Calculated properties

crystal & system & theory & remark & result \\
\hline
clean (11$\bar{2}$0)-oriented AlN surface & reaction In (adatom) + Al (top layer) → In (top layer) + Al (adatom) (incorporation of an adatom), periodic surface cell, 1.07 nm² & r2SCAN+rVV10 & not checked against measurements & incorporation energy ΔE (exothermic negative) 2.72 eV \\
clean Ge(001)-2×1 & reaction P (adatom) + Ge (top layer) → P (top layer) + Ge (adatom) (incorporation of an adatom), 2.56 nm² cell & rev-vdW-DF2//r2SCAN+rVV10 & not checked against measurements & incorporation energy ΔE (exothermic negative) -0.33 eV \\
clean silicon (001) 2×1 surface under an equibiaxial in-plane strain of +1.5% & reaction Te (adatom) + Si (top layer) → Te (top layer) + Si (adatom) (incorporation of an adatom), periodic surface cell, 2.44 nm² & r2SCAN+rVV10 & not checked against measurements; includes a change in the dimers' buckling and spins & incorporation energy ΔE (exothermic negative) 0.44 eV \\
adsorbate-free InP(110) & reaction Al (adatom) + In (top layer) → Al (top layer) + In (adatom) (incorporation of an adatom), slab area 1.47 nm² per cell & rev-vdW-DF2//r2SCAN+rVV10 & not checked against measurements & incorporation energy (negative if favourable) -1.09 eV \\
clean (110)-oriented GaAs surface & reaction In (adatom) + Ga (top layer) → In (top layer) + Ga (adatom) (incorporation of an adatom), periodic surface cell, 1.35 nm² & RPBE//r2SCAN+rVV10 & not checked against measurements & incorporation energy ΔE (exothermic negative) 0.46 eV \\
clean silicon (001) 2×1 surface under an equibiaxial in-plane strain of −1.5% & reaction C (adatom) + Si (top layer) → C (top layer) + Si (adatom) (incorporation of an adatom), periodic surface cell, 2.29 nm² & RPBE//r2SCAN+rVV10 & not checked against measurements & incorporation energy ΔE (exothermic negative) -0.65 eV \\
clean Ge-terminated Si(001)-(2×1) & reaction C (adatom) + Ge (top layer) → C (top layer) + Ge (adatom) (incorporation of an adatom), periodic surface cell, 2.36 nm² & RPBE//r2SCAN+rVV10 & not checked against measurements; includes a rearrangement of the surface & incorporation energy ΔE (exothermic negative) -1.42 eV \\
clean Si(001)-2×1 & reaction Bi (adatom) + Si (top layer) → Bi (top layer) + Si (adatom) (incorporation of an adatom), 2.36 nm² cell & HSE06-D3(BJ)//r2SCAN+rVV10 & not checked against measurements & incorporation energy ΔE (exothermic negative) -0.19 eV \\